## Bi2Hg5Si4F36 (space group P-3)
HSE06+D3 results
magnetic moment per atom: 0.00 Bohr magnetons per atom

## BeCdSiSe₄ (space group No. 82), neutral cadmium vacancy (V_Cd)
r2SCAN+rVV10 results
change in total cell magnetization due to one vacancy: 2 μ_B